{"compound": "K4AuBr2Cl", "space_group": "P2/m", "system": "on the lattice of Rb4AuBr2Cl", "method": "DFT-r2SCAN", "remark": "without LO-TO splitting", "highest phonon wavenumber at q = 0 (without LO–TO splitting) [cm^-1]": 127}
{"compound": "AlGeP", "space_group": "P3m1", "method": "PET-MAD-S 1.6 (machine-learned potential)", "atomic volume [Å3/atom]": 21.4}
{"compound": "RbKMgGeO4", "space_group": "I-4", "method": "DFT-PBEsol", "polycrystalline transverse sound velocity [km/s]": 2.363, "Debye temperature from elastic constants [K]": 312.6}
{"compound": "AuIn4AlTe8", "space_group": "P-42m", "method": "DFT-PBEsol", "remark": "doubtful", "orientationally averaged effective hole mass (harmonic average) [mₑ]": 0.157}
{"compound": "O2SbSc2", "space_group": "I4/mmm", "method": "DFT-HSE06", "heat of formation [eV per atom]": -2.74}
{"compound": "BiIn2Se", "space_group": "R-3m", "method": "PET-MAD-S 1.6 (machine-learned potential)", "heat of formation [eV per atom]": -0.23}
{"compound": "SnSi5C6", "space_group": "P3m1", "method": "PET-OMat-S+D3(BJ) (machine-learned potential)", "remark": "without LO-TO splitting", "highest phonon wavenumber at q = 0 (without LO–TO splitting) [cm^-1]": 941}
{"compound": "Ruddlesden-Popper CdCl4Rb2", "method": "vdW-DF-cx", "atomic volume [Å3/atom]": 30.5}
{"compound": "Cd2ClI2MgSb", "space_group": "Pm", "method": "DFT-r2SCAN", "density ρ [g/cm³]": 4.121, "⟨d_NN⟩ [Å]": 2.705, "a-axis length [Å]": 7.488, "unit-cell parameter b [Å]": 4.595, "cell parameter along the c axis [Å]": 7.734, "lattice angle β of the conventional cell [°]": 91.52}
{"compound": "PrIrPt", "space_group": "Imma", "method": "DFT-PBEsol", "remark": "without LO-TO splitting", "highest phonon wavenumber at q = 0 (without LO–TO splitting) [cm^-1]": 230}
{"compound": "LiRuF6", "space_group": "P312", "system": "+2% biaxial strain in the (11-20) plane", "method": "DFT-r2SCAN", "largest local magnetic moment (spin contribution) [μ_B]": 1.834, "E(ε) − E(0) [meV atom⁻¹]": 1.989, "mean in-plane stress (negative in compression) [GPa]": 1.297}
{"compound": "beta-Ge3N4", "space_group": "P63/m", "method": "DFT-r2SCAN", "a-axis length [Å]": 8.044, "cell parameter along the c axis [Å]": 3.080, "density ρ [g/cm³]": 5.271, "⟨d_NN⟩ [Å]": 1.834, "observed": "a = 8.032, c = 3.078 Å (β); Ge3N4 (phase not stated): density = 5.25 g/cm³ (300 K)"}
{"compound": "As2BeP2Sn2Zn", "space_group": "P1", "system": "on the lattice of BeZnGe2P2As2", "method": "DFT-PBEsol", "calculated lowest direct band-gap energy E_dir [eV]": 0.630}
{"compound": "Sb2Sc3Se", "space_group": "P-3m1", "method": "TM", "atomic volume [Å3/atom]": 23.1}
{"compound": "AlAu6Ta", "space_group": "P4/mmm", "system": "on the lattice of TaPt6Al", "method": "DFT-HSE06", "DOS near E_F (about ±0.2 eV) [states/eV per atom]": 0.356}
{"compound": "In2Sr", "space_group": "P4/nmm", "method": "DFT-r2SCAN", "remark": "doubtful", "direction-averaged Drude plasma frequency [eV]": 3.153, "in-plane Drude plasma frequency [eV]": 3.812, "free-carrier plasma energy in the c direction [eV]": 0.875, "(ρλ)_avg over directions [10⁻¹⁶ Ω m²]": 39.84}